Computed values

* InGaAlP₃ (010) surface (Cc), 17.8 Å thick film: HSE06 ionization potential 5.79 eV